| Compound | System | Theory | Remark | Activation energy for molecular desorption from the Arrhenius equation at 250 °C [eV] | log10 of the rate constant for non-dissociative desorption in s⁻¹ at 150 °C | log10 of the rate constant for non-dissociative desorption in s⁻¹ at 250 °C | log10 of the rate constant for non-dissociative desorption in s⁻¹ at 350 °C |
|---|---|---|---|---|---|---|---|
| a-SiO2 with an OH site density of 4.1 sites/nm² | HfCl4 adsorbed on a full inhibitor layer of acetic acid (bound by AcOH + OH* → C2H3O2* + H2O; 3.4 per nm²), in-plane cell area 1.45 nm² | transition-state theory on ωB97M-V//r²SCAN+rVV10 | not checked against measurements; one patch of a glass that a learned potential made; the slab has a lower form; with estimated vibrations | 1.44 | 0.6 | 3.9 | 6.1 |